- tetragonal V<sub>4</sub>SrNa<sub>2</sub>O<sub>12</sub> in P4/nbm, tetragonal: HSE06 magnetization M 0.00 μ_B/atom
- trigonal Sn<sub>3</sub>Zr<sub>2</sub>Hf<sub>4</sub>N<sub>4</sub> in P3m1, trigonal: r2SCAN magnetization M 0.00 μ_B/atom
- V3Rh2B4 in Immm: r2SCAN magnetization M 0.00 μ_B/atom
- Y2Zr5N8 in R-3m: r2SCAN magnetization M 0.00 μ_B/atom
- tetragonal PdLaSbO in P4/nmm, tetragonal: r2SCAN magnetization M 0.00 μ_B/atom
- tetragonal SnNi<sub>2</sub>Se<sub>2</sub> in I4/mmm, tetragonal: r²SCAN+rVV10 magnetization M 0.22 μ_B/atom
- triclinic Ti<sub>3</sub>AlO<sub>8</sub> in P-1, triclinic: r²SCAN+U (remark: the magnetic order is undecided) magnetization M 0.08 μ_B/atom
- monoclinic Zr<sub>15</sub>Mg<sub>31</sub>Pb<sub>2</sub>O<sub>64</sub> in Pm, monoclinic: r2SCAN magnetization M 0.00 μ_B/atom